compound & symmetry & system & method & remark & result \\
\hline
Pca2₁ Hf$_{0.5}$Zr$_{0.5}$O$_{2}$ with 6.25% Gd on cation sites, compensated by vacancies on 1.56% of O sites & - & (001)-oriented film, ε = -1% (biaxial), one Hf$_{15}$Zr$_{15}$Gd$_{2}$O$_{63}$ special quasirandom structure, monodomain, x1 along the long cell axis, x3 along P referenced to fluorite & r2SCAN & not checked against measurements & second-order elastic constant C44 87 GPa; second-order elastic constant C55 83 GPa; second-order elastic constant C66 122 GPa \\
gaseous GaCl(NH3) & - & name: amminechlorogallium & r2SCAN-D4//ωB97X-D3(BJ) & not checked against measurements; the ion is at best metastable & negative-ion vertical detachment energy (ion made up of loosely held fragments) 0.62 eV \\
cubic PdAl$_{2}$ & Fm$\bar{3}$m & orientation-averaged, single crystal, diffuse surface scattering (p = 0) & RPBE + a Boltzmann size-effect model & not checked against measurements; its bulk resistivity comes from a calculation that missed its lab check & electrical resistivity as a 5 nm thin film at 295 K 14.3 μΩ cm; electrical resistivity as a 10 nm thin film at 295 K 10.6 μΩ cm; electrical resistivity as a 20 nm thin film at 295 K 8.63 μΩ cm; electrical resistivity as a 50 nm thin film at 295 K 7.45 μΩ cm \\
Ta(NMe2)5 adsorbed on hydroxylated monoclinic HfO2(-111), with 2.3 terminal OH and 2.3 bridging OH per nm² & - & undissociated, 0.76 molecules/nm² & r2SCAN+rVV10 & at best metastable, as a reacted form is lower in r2SCAN+rVV10 & total Bader charge summed over the adsorbate atoms, net of nuclear charge 0.04 e; adsorbate-induced shift of the vacuum level -0.37 eV \\
hexagonal Lu$_{5}$NiPb$_{3}$ & P6$_{3}$/mcm & r2SCAN-optimized geometry & r2SCAN & - & ballistic-limit conductance per cross-sectional area, current crossing the (0001) plane 0.403 ×10¹⁵ S/m²; ballistic-limit conductance per cross-sectional area, current crossing the (10$\bar{1}$0) plane 0.271 ×10¹⁵ S/m²; ballistic-limit conductance per cross-sectional area, current crossing the (11$\bar{2}$0) plane 0.269 ×10¹⁵ S/m²; ballistic-limit conductance per cross-sectional area, current crossing the (10$\bar{1}$1) plane 0.352 ×10¹⁵ S/m² \\
gas-phase reaction ZrCp2H2 → ZrCp2H + H & - & - & a collision-limit estimate on CCSD(T)//PBE0-D3(BJ) & not checked against measurements & log10 of an upper bound on the high-pressure rate constant in s⁻¹ at 200 °C -14.8; log10 of an upper bound on the high-pressure rate constant in s⁻¹ at 300 °C -9.2; log10 of an upper bound on the high-pressure rate constant in s⁻¹ at 400 °C -5.3 \\
isolated Li⁰–Cu⁰ atom pair & - & head-on impact, CM-frame energies, lowest electronic state obtained & scalar-relativistic LDA & not checked against measurements & r$_{min}$ at 1 eV 1.374 Å; r$_{min}$ at 3 eV 1.253 Å; r$_{min}$ at 10 eV 1.043 Å; r$_{min}$ at 30 eV 0.834 Å; r$_{min}$ at 100 eV 0.614 Å; r$_{min}$ at 300 eV 0.4226 Å \\
aqueous conversion of [Hf(HPO4)(OH)2(H2O)3] (pentagonal bipyramidal, singlet, ligand bound by 2 phosphoryl O, protonated at phosphoryl O) to [Hf(H2PO4)(OH)3(H2O)2] (octahedral, singlet, ligand bound by 1 phosphoryl O, protonated at phosphoryl O ×2) & - & balanced by liquid water; ligand, in any protonation state: phosphate & r2SCAN-D4/SMD//B3LYP-D4 with no outer waters & not checked against measurements & Gibbs energy change under standard-state conditions at 25 °C -1.9 kJ mol⁻¹ \\